{"compound": "trigonal CaAg2Te2", "space_group": "P-3m1", "method": "G₀W₀@r²SCAN (with r²SCAN's spin-orbit coupling added)", "computed G0W0+SOC direct band gap [eV]": 1.78, "computed difference between the direct and fundamental band gaps (G0W0+SOC) [eV]": 0.00}
{"compound": "orthorhombic ordered Rb0.75Na0.25Pb", "space_group": "Cmcm", "method": "r²SCAN", "computed energy gap [eV]": 0.5}
{"compound": "tetragonal YRh2Ge2", "space_group": "I4/mmm", "method": "r²SCAN", "enthalpy of formation [eV/atom]": -1.0}
{"compound": "triclinic Ru11ReO48", "space_group": "P1", "method": "r²SCAN+rVV10", "G-modulus [GPa]": 11, "Young's modulus [GPa]": 28}
{"compound": "rhombohedral KAg", "space_group": "R-3m", "method": "r²SCAN+rVV10", "V/N [Å³/atom]": 41}
{"compound": "monoclinic Bi2O2(SO4)", "space_group": "C2/c", "system": "(10-1)-oriented surface", "method": "r²SCAN", "surface energy γ [J/m^2]": 0.4}
{"compound": "orthorhombic silicon monoselenide", "space_group": "Pnma", "method": "G₀W₀@r²SCAN (with r²SCAN's spin-orbit coupling added)", "computed G0W0+SOC direct band gap [eV]": 0.84, "computed difference between the direct and fundamental band gaps (G0W0+SOC) [eV]": 0.27}
{"compound": "orthorhombic CsTbCdTe3", "space_group": "Cmcm", "method": "HSE06+D3", "remark": "4f levels left out", "computed minimum vertical gap between the valence and conduction bands [eV]": 2.15, "computed electronic band gap E_g with SOC included [eV]": 1.78}
{"compound": "monoclinic Ba3Ag2S4", "space_group": "C2/c", "method": "r²SCAN", "density [g/cm3]": 4.96, "formation energy ΔE_cp relative to the most competing phases [meV/atom]": 43, "E_coh per atom [eV/atom]": 4.27}
{"compound": "tetragonal Tl2HgSnSe4", "space_group": "I-42m", "method": "a search for surface states (r²SCAN)", "remark": "may differ on a face or cut of like energy", "computed extent of unoccupied surface states into the band gap [eV]": 0.00, "computed energy by which filled surface states extend into the bandgap [eV]": 0.00, "computed part of the energy gap E_g taken up by surface states [eV]": 0.00}
{"compound": "tetragonal Ti2Sn3O10", "space_group": "P42/mnm", "method": "HSE", "computed energy gap [eV]": 3.8}
{"compound": "TiNbB3", "space_group": "Cmcm", "system": "(010) surface", "method": "r²SCAN", "remark": "on (010), next to Nb", "energy barrier for NH3 dissociation from the molecularly adsorbed state (r²SCAN) [eV]": 0.43, "r²SCAN co-adsorption energy of adjacent NH3 fragments [eV]": -2.60, "DFT-r2SCAN transition-state energy for bond cleavage in NH3 [eV]": -0.73}